DFT results

[DFT (LDA)] triclinic SnAl2I2Br4 (#1) (remark: doubtful: it includes the strain energy of another functional's geometry): E_form = -1.02 eV/atom
[SOGGA11] orthorhombic Co2NbTaP2 (#31): E_form = -0.87 eV/atom
[HSE06+D3(BJ)] Nb2WS6 (C2/m) (remark: doubtful: it includes the strain energy of another functional's geometry): E_form = -1.04 eV/atom
[hybrid DFT (HSE06)] orthorhombic AgLi2AsSe2S2 (#42): E_form = -0.64 eV/atom
[rVV10] monoclinic Ti2Hf3S5Se5 (#8): E_form = -1.38 eV/atom
[hybrid DFT (HSE06)] orthorhombic Na2CsH3 (#71): E_form = -0.20 eV/atom
[N12] tetragonal Nb2Ti3ZrSb2 (#107): E_form = -0.43 eV/atom
[hybrid DFT (HSE06)] cubic V2ZrO7 (#205) (remark: doubtful: it includes the strain energy of another functional's geometry): E_form = -2.81 eV/atom
[BEEF-vdW] cubic In4AgCu3Hf4Mg4 (#215) (remark: doubtful: it includes the strain energy of another functional's geometry): E_form = 0.01 eV/atom
[r2SCAN+D3(BJ)] monoclinic AlGaBSb3 (#8): E_form = 0.08 eV/atom
[vdW-DF-C09] monoclinic W2Ta2S3Se5 (#8) (remark: doubtful: it includes the strain energy of another functional's geometry): E_form = -0.85 eV/atom
[OFR2] tetragonal AlMoTi2 (#123) (remark: doubtful: it includes the strain energy of another functional's geometry): E_form = -0.35 eV/atom